Simulation summary

Within ωB97M-V/C-PCM//B3LYP-D4, the splitting of the germanium model compound Ge(GeH<sub>3</sub>)F<sub>2</sub>-GeH<sub>3</sub> at the Ge-Ge bond by the HF<sub>2</sub>⁻ anion in water (3 further explicit waters, etchant at 1 mol/L, associative path) (remark: this method missed its lab check; no saddle was found, so a constrained structure stands in for it) is found to have a Gibbs free energy of the first transition state (Ge-F bond formation and H transfer) relative to the separated reactants at 25 °C of 42.6 kJ/mol. Within ωB97M-V/SMD//B3LYP-D4, HF-assisted water attack on SiH(SiH<sub>3</sub>)<sub>2</sub>–Br (molecular model of halogen-etched silicon) with Si–Br bond rupture in aqueous solution (3 further explicit waters, etchant at 1 mol/L, associative path) (remark: this method missed its lab check; no saddle was found, so a constrained structure stands in for it) is found to have a free energy of the Si–O bond-forming transition state TS1 relative to the isolated reactants at 25 °C of 31.5 kJ/mol. the BF<sub>2</sub>-OSi(OH)<sub>3</sub> + OH⁻ reaction in water (B–O cleavage, borosilicate glass cluster model) (3 further explicit waters, etchant at 1 mol/L, associative path) was studied in LC-ωPBE-D3(BJ)/SMD//B3LYP-D4 (remark: this method missed its lab check; no saddle was found, so a constrained structure stands in for it), where its Gibbs energy change at 25 °C on going from the separated reactants to transition state 1 (B-O formation accompanied by 2 H transfers) equals -14.9 kJ/mol and its Gibbs energy at 25 °C of the second transition state, where the boron–oxygen bond breaks, referenced to infinitely separated reactants equals -14.5 kJ/mol. the aqueous oxidation of the Si-H bond of SiH(GeH3)2-H (a cluster model of SiGe) by H2O2 (3 further explicit waters, etchant at 1 mol/L, multistep oxidation) was studied in r²SCAN-D4/SMD//B3LYP-D4 (remark: this method missed its lab check; in ωB97M-V/SMD it lies below a neighboring minimum, so is no barrier from that side), where its Gibbs energy change at 25 °C on going from the separated reactants to transition state 1 (Si-O formation accompanied by 2 H transfers) equals 81.4 kJ/mol. the aqueous cleavage of the Si-Si bond of Si(OSiH3)3-SiH3 (a cluster model of silicon under its native oxide) by F⁻ (3 further explicit waters, etchant at 1 mol/L, associative path) was studied in LC-ωPBE-D3(BJ)/SMD//B3LYP-D4 (remark: this method missed its lab check; in ωB97M-V/SMD it lies below a neighboring minimum, so is no barrier from that side), where its free energy of the Si–F bond-forming transition state TS1 relative to the isolated reactants at 25 °C equals 50.4 kJ/mol. Within r²SCAN-D4/SMD//B3LYP-D4, the wet chemical oxidation of the Si-Si bond of Si(SiH<sub>3</sub>)<sub>3</sub>-SiH<sub>3</sub> (Si cluster model) with aqueous H<sub>2</sub>O<sub>2</sub> (3 further explicit waters, etchant at 1 mol/L, multistep oxidation) (remark: this method missed its lab check; in ωB97M-V/SMD it lies below a neighboring minimum, so is no barrier from that side) is found to have a Gibbs energy change at 25 °C on going from the separated reactants to transition state 1 (Si-O formation accompanied by 2 H transfers) of 86.1 kJ/mol. Within LC-ωPBE-D3(BJ)/SMD//B3LYP-D4, the aqueous cleavage of the Ge-O bond of Ge(OH)3-OSi(OH)3 (a cluster model of SiGe's oxide) by water (3 further explicit waters, in pure water, associative path) (remark: this method missed its lab check; in ωB97M-V/SMD it lies below a neighboring minimum, so is no barrier from that side) is found to have a free energy of the Ge–O bond-forming transition state TS1 relative to the isolated reactants at 25 °C of 24.4 kJ/mol, a relative Gibbs energy of TS2 (2 H transfers, 25 °C, separated reactants = 0) of 46.2 kJ/mol and a relative Gibbs energy of the third transition state (hydrogen transfer, 25 °C, separated reactants = 0) of 47.1 kJ/mol. Within PBE0-D3(BJ)/SMD//B3LYP-D4, the reaction of PO(OH)<sub>2</sub>-OPO(OH)<sub>2</sub> (phosphosilicate glass model cluster) with OH⁻ in water to break the P–O bond (3 further explicit waters, etchant at 1 mol/L, dissociative path) (remark: this method missed its lab check; no saddle was found, so a constrained structure stands in for it; in ωB97M-V/SMD it lies below a neighboring minimum, so is no barrier from that side) is found to have a Gibbs energy of the first transition state relative to the separated reactants (P-O breaks and 3 H transfers, 25 °C) of -13.3 kJ/mol and a relative free energy of TS2 at 25 °C (P-O bond formation, separated reactants taken as zero) of -10.0 kJ/mol. aqueous-phase Si–O bond rupture by OH⁻ in a strained SiO<sub>2</sub> model (SiF<sub>2</sub>-O unit of the SiF<sub>2</sub>O(SiH<sub>2</sub>O) ring) (3 further explicit waters, etchant at 1 mol/L, associative path) was studied in ωB97M-V/SMD//B3LYP-D4 (remark: this method missed its lab check; no saddle was found, so a constrained structure stands in for it; in ωB97M-V/SMD it lies below a neighboring minimum, so is no barrier from that side), where its Gibbs free energy of the first transition state (Si-O bond formation and H transfer) relative to the separated reactants at 25 °C equals 35.2 kJ/mol. the aqueous oxidation of the Si-H bond of Si(AsH2)(SiH3)(OH)-H (a cluster model of silicon with arsenic) by H2O2 (3 further explicit waters, etchant at 1 mol/L, multistep oxidation) was studied in ωB97M-V/C-PCM//B3LYP-D4 (remark: this method missed its lab check; in ωB97M-V/SMD it lies below a neighboring minimum, so is no barrier from that side), where its Gibbs free energy of the first transition state (Si-O bond formation and H transfer) relative to the separated reactants at 25 °C equals 68.0 kJ/mol. Within r²SCAN-D4/SMD//B3LYP-D4, the aqueous oxidation of the Si-H bond of Si(GeH3)F2-H (a cluster model of SiGe) by HO2⁻ (3 further explicit waters, etchant at 1 mol/L, multistep oxidation) (remark: this method missed its lab check; no saddle was found, so a constrained structure stands in for it) is found to have a free energy of the Si–O bond-forming transition state TS1 relative to the isolated reactants at 25 °C of 26.6 kJ/mol. HF attack on an In(OH)<sub>2</sub>(H<sub>2</sub>O)-AsH<sub>2</sub> cluster representing InAs with In–As bond rupture in aqueous medium (3 further explicit waters, etchant at 1 mol/L, a path on which the metal first binds the new group) was studied in ωB97M-V/C-PCM//B3LYP-D4 (remark: this method missed its lab check; no saddle was found, so a constrained structure stands in for it; includes the metal's uptake of water; the metal may hold too few waters), where its free energy of the In–F bond-forming transition state TS1 relative to the isolated reactants at 25 °C equals 11.1 kJ/mol. Within PBE0-D3(BJ)/SMD//B3LYP-D4, the splitting of the silicon–fluorine bond of Si(SiH<sub>3</sub>)<sub>3</sub>–F (a cluster mimicking silicon etched with a halogen) by OH⁻ in water (3 further explicit waters, etchant at 1 mol/L, associative path) (remark: this method missed its lab check; in ωB97M-V/SMD it lies below a neighboring minimum, so is no barrier from that side) is found to have a Gibbs free energy of the first transition state (Si-O bond formation and H transfer) relative to the separated reactants at 25 °C of 21.3 kJ/mol. Ge–H oxidation in Ge(SiH<sub>3</sub>)F<sub>2</sub>–H (SiGe model cluster) by HO<sub>2</sub>⁻(aq) (3 further explicit waters, etchant at 1 mol/L, multistep oxidation) was studied in ωB97M-V/SMD//B3LYP-D4 (remark: this method missed its lab check; no saddle was found, so a constrained structure stands in for it), where its free energy of the Ge–O bond-forming transition state TS1 relative to the isolated reactants at 25 °C equals 12.2 kJ/mol. Within LC-ωPBE-D3(BJ)/SMD//B3LYP-D4, the aqueous oxidation of the Si-Si bond of Si(OH)-Si across the dimer of a nine-atom cage cut from Si(100) and capped with H (a cluster model of silicon) by peracetic acid (3 further explicit waters, etchant at 1 mol/L, multistep oxidation) (remark: this method missed its lab check; in ωB97M-V/SMD it lies below a neighboring minimum, so is no barrier from that side) is found to have a Gibbs free energy of the first transition state (Si-O bond formation and H transfer) relative to the separated reactants at 25 °C of 76.0 kJ/mol. Within ωB97M-V/C-PCM//B3LYP-D4, the Ge(GeH<sub>3</sub>)(OH)<sub>2</sub>-GeH<sub>3</sub>/H2O etch reaction (germanium cluster model, Ge-Ge bond breaking, NH<sub>3</sub>-assisted, aqueous) (3 further explicit waters, etchant at 1 mol/L, associative path) (remark: this method missed its lab check; in ωB97M-V/SMD it lies below a neighboring minimum, so is no barrier from that side) is found to have a Gibbs free energy of the first transition state (Ge-O bond formation and H transfer) relative to the separated reactants at 25 °C of 49.5 kJ/mol. the aqueous cleavage of the Si-O bond of SiH(OH)2-OSiH3 (a cluster model of hydrogen silsesquioxane) by water (helped by H3PO4) (3 further explicit waters, etchant at 1 mol/L, associative path) was studied in ωB97M-V/C-PCM//B3LYP-D4 (remark: this method missed its lab check; in ωB97M-V/SMD it lies below a neighboring minimum, so is no barrier from that side), where its free energy of the Si–O bond-forming transition state TS1 relative to the isolated reactants at 25 °C equals 57.9 kJ/mol, its ΔG of TS2 vs. separated reactants (H transfer, 25 °C) equals 83.8 kJ/mol and its G(TS3, Si-O breaking + H transfer) − G(separated reactants) at 25 °C equals 83.0 kJ/mol. Within LC-ωPBE-D3(BJ)/SMD//B3LYP-D4, the aqueous cleavage of the Si-Si bond of SiH-Si across the dimer of a nine-atom cage cut from Si(100) and capped with H (a cluster model of silicon) by HF (3 further explicit waters, etchant at 1 mol/L, direct path with no adduct) (remark: this method missed its lab check; no saddle was found, so a constrained structure stands in for it) is found to have a Gibbs energy of the first transition state relative to the separated reactants (Si-F forms, Si-Si breaks and 2 H transfers, 25 °C) of 115.8 kJ/mol. aqueous H<sub>2</sub>O<sub>2</sub> oxidation of the Si-Ge bond in a Si(OSiH<sub>3</sub>)<sub>3</sub>-GeH<sub>3</sub> cluster representing SiGe with a native oxide layer (3 further explicit waters, etchant at 1 mol/L, multistep oxidation) was studied in PBE0-D3(BJ)/SMD//B3LYP-D4 (remark: this method missed its lab check; in ωB97M-V/SMD it lies below a neighboring minimum, so is no barrier from that side), where its Gibbs energy change at 25 °C on going from the separated reactants to transition state 1 (Si-O formation accompanied by 4 H transfers) equals 98.4 kJ/mol. Within ωB97M-V/SMD//B3LYP-D4, the aqueous cleavage of the B-O bond of BF2-OSi(OH)3 (a cluster model of borosilicate glass) by water (helped by H3PO4) (3 further explicit waters, etchant at 1 mol/L, associative path) (remark: this method missed its lab check; no saddle was found, so a constrained structure stands in for it; in ωB97M-V/SMD it lies below a neighboring minimum, so is no barrier from that side) is found to have a free energy of the B–O bond-forming transition state TS1 relative to the isolated reactants at 25 °C of 12.7 kJ/mol. the aqueous cleavage of the Si-H bond of Si(SiH3)2(OH)-H (a cluster model of silicon) by water (3 further explicit waters, in pure water, associative path) was studied in ωB97M-V/C-PCM//B3LYP-D4 (remark: this method missed its lab check; in ωB97M-V/SMD it lies below a neighboring minimum, so is no barrier from that side), where its Gibbs energy change at 25 °C on going from the separated reactants to transition state 1 (Si-O formation accompanied by 2 H transfers) equals 98.1 kJ/mol. Within ωB97M-V/SMD//B3LYP-D4, the bond-cleaving attack of water, assisted by ethylenediamine (en), on the Si–N bond of the Si3N4 cluster model SiF<sub>3</sub>-NHSiH<sub>3</sub> in the aqueous phase (3 further explicit waters, etchant at 1 mol/L, associative path) (remark: this method missed its lab check; no saddle was found, so a constrained structure stands in for it; in ωB97M-V/SMD it lies below a neighboring minimum, so is no barrier from that side) is found to have a free energy of the Si–O bond-forming transition state TS1 relative to the isolated reactants at 25 °C of 21.5 kJ/mol. Sn-O bond breaking (Sn-oxo resist model cluster: Sn(CH<sub>3</sub>)(OH)<sub>2</sub>-OSn(OH)<sub>2</sub>CH<sub>3</sub>, reagent: H<sub>3</sub>PO<sub>4</sub>, solvent: water) (3 further explicit waters, etchant at 1 mol/L, a path on which the metal first binds the new group) was studied in ωB97M-V/SMD//B3LYP-D4 (remark: this method missed its lab check; no saddle was found, so a constrained structure stands in for it; includes the metal's uptake of water; the metal may hold too few waters; forms with a further bridge, which can be much lower, were left out), where its free energy of the Sn–O bond-forming transition state TS1 relative to the isolated reactants at 25 °C equals -14.0 kJ/mol and its relative Gibbs energy of TS3 (Sn-O scission, 25 °C, separated reactants = 0) equals -24.7 kJ/mol. Within r²SCAN-D4/SMD//B3LYP-D4, HCl attack on a GeF<sub>3</sub>-OGe(OH)<sub>3</sub> cluster representing GeO<sub>2</sub> with Ge–O bond rupture in aqueous medium (3 further explicit waters, etchant at 1 mol/L, its parts already together, associative path) (remark: this method missed its lab check; no saddle was found, so a constrained structure stands in for it) is found to have a free energy of the Ge–O bond-forming transition state TS1 relative to the isolated reactants at 25 °C of 9.7 kJ/mol. Within PBE0-D3(BJ)/SMD//B3LYP-D4, the aqueous GeH(SiH<sub>3</sub>)<sub>2</sub>-SiH<sub>3</sub> + OH⁻ reaction (Ge–Si cleavage, SiGe cluster model) (3 further explicit waters, etchant at 1 mol/L, direct path with no adduct) (remark: this method missed its lab check; no saddle was found, so a constrained structure stands in for it) is found to have a ΔG(TS1) vs. separated reactants (Ge-O forms, Ge-Si breaks, 25 °C) of 132.1 kJ/mol. the aqueous cleavage of the Ge-Ge bond of GeH2(GeH3)-GeH3 (a cluster model of germanium) by HO2⁻ (keeping its O-O bond) (3 further explicit waters, etchant at 1 mol/L, direct path with no adduct) was studied in LC-ωPBE-D3(BJ)/SMD//B3LYP-D4 (remark: this method missed its lab check; no saddle was found, so a constrained structure stands in for it; a structure keeps a stray imaginary mode), where its free energy of activation for step 1 (Ge-Ge bond rupture with Ge-O bond formation) relative to the separate reactants at 25 °C equals 114.1 kJ/mol. Within PBE0-D3(BJ)/SMD//B3LYP-D4, Ge–O bond cleavage in Ge(OH)<sub>2</sub>F-OSiH<sub>3</sub> (a cluster model of SiGe oxide) by HF and H<sub>3</sub>O⁺ in aqueous solution (3 further explicit waters, etchant at 1 mol/L, its parts already together, associative path) (remark: this method missed its lab check; in ωB97M-V/SMD it lies below a neighboring minimum, so is no barrier from that side) is found to have a Gibbs free energy of the first transition state (Ge-F bond formation and H transfer) relative to the separated reactants at 25 °C of 31.1 kJ/mol, a ΔG of TS2 vs. separated reactants (H transfer, 25 °C) of 16.0 kJ/mol and a ΔG (separated reactants → TS5, H transfer, T = 25 °C) of 24.3 kJ/mol. N(CH<sub>3</sub>)<sub>4</sub>⁺-assisted Ge–Si cleavage by aqueous OH⁻ in the GeH<sub>2</sub>(SiH<sub>3</sub>)-SiH<sub>3</sub> model of SiGe (3 further explicit waters, etchant at 1 mol/L, its parts already together, direct path with no adduct) was studied in r²SCAN-D4/SMD//B3LYP-D4 (remark: this method missed its lab check; no saddle was found, so a constrained structure stands in for it), where its ΔG‡(TS1) from separated reactants for Ge–O formation, Ge–Si cleavage and H transfer at 25 °C equals 117.7 kJ/mol. H<sub>2</sub>SO<sub>4</sub>-assisted hydrolysis of the Si–N bond in the silicon nitride cluster model Si(OH)<sub>3</sub>-NHSiH<sub>3</sub> in aqueous solution (3 further explicit waters, etchant at 1 mol/L, its parts already together, associative path) was studied in PBE0-D3(BJ)/SMD//B3LYP-D4 (remark: this method missed its lab check; in ωB97M-V/SMD it lies below a neighboring minimum, so is no barrier from that side), where its free energy of the Si–O bond-forming transition state TS1 relative to the isolated reactants at 25 °C equals 24.7 kJ/mol. Within r²SCAN-D4/SMD//B3LYP-D4, the wet chemical oxidation of the Ge-Si bond in SiGe (cluster model GeHF<sub>2</sub>-SiH<sub>3</sub>) by aqueous H<sub>2</sub>O<sub>2</sub> (3 further explicit waters, etchant at 1 mol/L, multistep oxidation) (remark: this method missed its lab check; in ωB97M-V/SMD it lies below a neighboring minimum, so is no barrier from that side) is found to have a Gibbs free energy of the first transition state (Si-O bond formation and H transfer) relative to the separated reactants at 25 °C of 33.8 kJ/mol and a Gibbs energy of the Ge–Si cleavage/H-transfer transition state TS2 at 25 °C relative to the reactants at infinite separation of 34.8 kJ/mol. Within ωB97M-V/SMD//B3LYP-D4, the aqueous cleavage of the Si-Br bond of SiH(SiH3)2-Br (a cluster model of silicon after a halogen's etch) by HF2⁻ (3 further explicit waters, etchant at 1 mol/L, associative path) (remark: this method missed its lab check; in ωB97M-V/SMD it lies below a neighboring minimum, so is no barrier from that side) is found to have a Gibbs free energy of the first transition state (Si-F bond formation and H transfer) relative to the separated reactants at 25 °C of 16.8 kJ/mol. the wet chemical oxidation of the Si-Sn bond in SiGeSn (cluster model Si(OH)<sub>3</sub>-SnH<sub>3</sub>) by aqueous H<sub>2</sub>O<sub>2</sub> (3 further explicit waters, etchant at 1 mol/L, multistep oxidation) was studied in r²SCAN-D4/SMD//B3LYP-D4 (remark: this method missed its lab check; the vibrations don't confirm a saddle), where its free energy of the Si–O bond-forming transition state TS1 relative to the isolated reactants at 25 °C equals 54.3 kJ/mol.